hexagonal gallium nitride, nearest-neighbor As_N–Li_Ga pair, charge -1, spin 1/2, about C3v symmetry, nucleus: Ga with 3 N at 1.93 to 1.95 Å and 1 As at 2.30 Å, 2.3 Å from the atom with the most spin, mean of 3 alike by DD-PBE0 on HSE06 geometries -> C_Q(⁶⁹Ga) -7.77 MHz, net unpaired spin inside the atomic Voronoi polyhedron 0.026 electrons